r2SCAN+rVV10 predicts that a free-standing (111) slab of polar orthorhombic (Pca21) Hf0.5Zr0.5O2 with 5 cation layers (polar axis c, Hf and Zr in alternate planes, at +3% biaxial strain, with 1 × (OH⁻ added on the positive face and H⁺ added on the negative face) per 48 Å² cell) (remark: not checked against measurements; includes the effect of the field from its faces' net charge) has an excess energy per surface area (mean of both faces, relative to the equally strained crystal and free H2O at 0 K) of 1.366 J/m², an energy relative to the bulk monoclinic (P21/c) phase without strain and free H2O at 0 K of 510.9 meV per cation and a H2O uptake energy of the bare film, normalised to the number of charge pairs placed on its faces (negative if favourable) of -1.821 eV. B3LYP-D4/C-PCM gives the second transition state in the aqueous cleavage of the Ge-Cl bond of Ge(OH)3-Cl by OH⁻ (3 further explicit waters, etchant at 1 mol/L, associative path; at this point: H transfer) a Ge–Cl distance to the leaving group of 2.396 Å and an imaginary frequency magnitude of 804 cm^-1. transition-state theory on optB88-vdW//r2SCAN+rVV10 predicts that the reaction [C4H9N]H* + Ru(EtCp)2 → [C4H9N]Ru(EtCp)* + EtCpH (Ru(EtCp)2 = bis(ethylcyclopentadienyl)ruthenium) at a full inhibitor layer of butylamine (bound by BuNH2 → C4H10N* + ½ H2; 5.6 per nm²), less one molecule per cell, on pristine (100) surface of TiN (1.78 nm² slab cell, gas phase at 10 Pa) (remark: not checked against measurements; a lower path may exist; from a constrained structure, not a true saddle; with estimated vibrations) has an Ea(from adsorbed state, 250 °C) in the Arrhenius rate law of 6.31 eV, a log10 of the rate constant from the adsorbed state in s⁻¹ at 250 °C of -47.3 and a log10 of the fraction of impinging molecules that react at 250 °C of -55.7. rev-vdW-DF2 on r2SCAN+rVV10 geometries gives Ti single atom + 2 V_S (adjacent, both top layer) in free-standing 1H-MoS2 monolayer (remark: not checked against measurements) an activation energy for penetration of the sheet from its lowest-energy site of 3.06 eV. PBEsol predicts that P42/nmc Hf0.5Zr0.5O2 containing 6.25 cation% Al, 6.25 cation% Y and compensating vacancies on 3.12% of O sites (unstressed, disorder represented by a single Hf14Zr14Al2Y2O62 quasirandom cell) (remark: not checked against measurements; the tetragonal cell is distorted, and is tetragonal only on average) has a shortest cell edge in the pseudocubic setting of 5.085 Å, an intermediate edge length of the pseudocubic cell of 5.091 Å and a length of the longest pseudocubic cell edge of 5.136 Å. r²SCAN predicts that interstitial F in a stack of orthorhombic Hf0.5Zr0.5O2 between TiN(111) electrodes with 5.6 more O per nm² (2.4 Å from the electrode's outer plane at interface 1, 6.3×10¹³ per cm²) (remark: one site in one model) has a ΔN_Bader of the electrode due to the defect (positive for electrons gained) of -0.36, a closest-neighbor bond length of the F atom, to Hf of 2.14 Å and a Q_Bader(F) of -0.80 e. r²SCAN gives an O atom (bonded to 1 In and 2 Ga; 2.92 Å from the defect) at an O vacancy holding one H (charge +1; as H on metal; the missing O was bonded to 2 In and 1 Ga; nearest metals Ga at 1.9 Å, In at 2.3 Å, In at 2.6 Å, Zn at 2.8 Å and In at 3.1 Å) in amorphous InGaZnO4 generated with a cooling rate of 270 K/ps (remark: such values missed their lab check; a learned potential made the glass) a nuclear quadrupole coupling constant C_Q of ¹⁷O of 4.55 MHz and an asymmetry ηQ of the quadrupole coupling tensor of 0.59. r2SCAN + T-matrix and Boltzmann transport gives a boron substitutional on carbon in 4H-silicon carbide in P6_3mc, no. 186 (polytype 4H, cubic (k) C site, charge state -1, N_def = 1E20 cm^-3, direction-averaged, carrier scattering of phonons omitted) (remark: this method missed its lab check on dopants that give free carriers; the defect's scattering is probably a little low; the change in the bonds probably reaches beyond the atoms calculated) a κL (300 K, boundary MFP 20 nm) of 30.9 W/mK, a κL (300 K, boundary MFP 100 nm) of 86.9 W/mK and a κL (300 K, boundary MFP 1000 nm) of 213 W/mK. r2SCAN+rVV10 predicts that the band of the Hf-Cl stretch of Cl bonded to Hf (the higher in wavenumber of 2 such; one mode per cell) at the reacting site after the step O-HfCl3* + N2H4 → O-HfCl2(NHNH2)* + HCl (earlier: HfCl4 binds at O-H and loses Cl as HCl) on Q³ α-cristobalite SiO2(101) surface (4.9 SiOH nm⁻²) (1.6 nm² surface cell) (remark: such values missed their lab check in r2SCAN+rVV10; the product may have lower forms; less sure, as it couples to atoms that were held) has a harmonic frequency of 361 cm^-1. r2SCAN+rVV10//rev-vdW-DF2 predicts that the reaction Rh(acac)(cod)* + O* → Rh(cod)* + CH3C(O)2CHC(CH3)O* on Rh(211) (acac: acetylacetonate, cod: 1,5-cyclooctadiene) (remark: the same calculation in rev-vdW-DF2 missed its lab check; a lower path, on which other bonds change too, may exist; only an estimate, as no saddle converged; the slab's lower magnetic state isn't used) has a transition-state energy relative to the separately adsorbed reactants of 1.73 eV. LAK on r2SCAN geometries predicts that an O atom (bonded to 2 In, 1 Ga and 1 Zn; 2.93 Å from the defect) at an O vacancy (charge +2; the missing O was bonded to 2 In and 1 Zn; nearest metals Zn at 2.0 Å, In at 2.3 Å, In at 2.6 Å, Ga at 3.2 Å and Zn at 3.3 Å) in amorphous In-Ga-Zn-O (In:Ga:Zn = 3:1:2) (remark: such values missed their lab check; a learned potential made the glass; the sign means little, as η is near 1) has a nuclear quadrupole coupling constant C_Q of ¹⁷O of -2.35 MHz. r2SCAN-D4//ωB97X-D3(BJ) gives an intermediate of the gas-phase oxidative addition Ni(PF3)3 + H2 → NiH2(PF3)3 (singlet, with both the old and the new bonds) (remark: not checked against measurements) a H(298 K) − ΣH(free reactants, 298 K) of -64.7 kJ mol⁻¹. r²SCAN predicts that an In atom (bonded to 5 O; 2.67 Å from the defect) at interstitial H (charge +1; as a hydroxyl; nearest metals Zn at 2.4 Å, Zn at 2.6 Å, In at 2.7 Å, In at 2.7 Å and In at 2.8 Å) in amorphous In-Ga-Zn oxide (In:Ga:Zn = 2:2:1) (remark: not checked against measurements; a learned potential made the glass; without the cell's charged background, about 0.2 eV higher per unit of positive charge; with the core hole its sign may differ) has an In 1s binding energy shift in the initial-state approximation, relative to the In mean in the pristine film of -0.36 eV and an In 1s binding energy shift in the initial-state approximation, relative to the same atom without the defect of 0.05 eV. r2SCAN+rVV10 predicts that Pca2₁ ZrO2 with 3.12% Ta on cation sites and 1.56% N on anion sites (unstressed, one Zr31TaO63N special quasi-random structure, single-domain, long axis labelled 1, positive 3 along the polarization relative to the fluorite parent phase) (remark: not checked against measurements) has an elastic stiffness C44 of 88 GPa, an elastic stiffness C55 of 90 GPa and an elastic stiffness C66 of 126 GPa. PBE0-D3(BJ)//ωB97X-D3(BJ) gives gaseous InOBr (name: bromooxoindium) (remark: not checked against measurements) a vertical ionization energy of 9.33 eV, an ionization energy (adiabatic, cation rearranged) of 8.56 eV, a vertical first electron affinity of 1.10 eV, an EA_ad of 2.15 eV and a first VDE of the corresponding monoanion of 3.10 eV. ωB97M-V//ωB97X-D3(BJ) predicts that the gas-phase dissociative ionization e⁻ + BF3(py) → BF3 + pyridine⁺ + 2 e⁻ (py: pyridine) (remark: not checked against measurements) has a 0 K thermochemical limit for the reaction of 10.12 eV.